Calculated properties

When an In atom (bonded to 5 O and 1 H; to 6 O without the defect; 1.92 Å from the defect) at an O vacancy with one H 3.8 Å away (charge -1; as H on metal; the missing O was bonded to 3 In; the metals nearest to the vacant site are In at 1.8 Å, In at 1.9 Å, In at 2.2 Å, In at 3.5 Å and In at 3.5 Å) in amorphous In2O3 is calculated with r2SCAN meta-GGA (remark: such values missed their lab check, which had only other elements; a learned potential made the glass; it may ionize in a larger cell; metals trap two of the electrons, and in HSE06 such forms are almost never as stable as charge +1), the C_Q (e²qQ/h) of ¹¹⁵In is -146 MHz and the quadrupolar asymmetry parameter ηQ is 0.86.
We ran transition-state theory on RPBE with r2SCAN+rVV10's prefactor on a lone Au atom adsorbed on Cu(110) with both in-plane lattice constants expanded by 3% (remark: not checked against measurements) and found that its single-path hopping rate in the second most favourable direction at 25 °C is 0.014 s⁻¹, its single-path hopping rate in the second most favourable direction at 100 °C is 9.7 s⁻¹, its single-path hopping rate in the second most favourable direction at 250 °C is 17000 s⁻¹ and its single-path hopping rate in the second most favourable direction at 400 °C is 1e+06 s⁻¹.
We ran GGA-PBEsol on adsorbed atomic C on the (110) surface of RuAl (Pm-3m) (unreconstructed, with the step along [1-11], on the vicinal (5 4 -1) surface with terraces 10.9 Å wide, one C per 10.3 Å of step, with C at the step, bonded to 1 Ru of the step's edge, 1 Ru of the terrace, 1 Ru of the step's foot and 1 Al of the step's foot) and found that its height relative to the unrelaxed step edge is -0.85 Å, its signed horizontal distance from the ideal, unrelaxed step edge (downhill positive) is 1.96 Å and its minimum C-Ru distance is 1.94 Å.
When substitutional Cd on the In site paired with substitutional C on the P site in indium monophosphide (InP) (charge -1, spin 1/2, about C3v symmetry, nucleus: In with 4 P at 2.56 to 2.57 Å, 6.24 Å from the atom with the most spin, mean of 3 alike) is calculated with r2SCAN on HSE06 geometries, the Voronoi atomic spin population ρ is 0.004 electrons.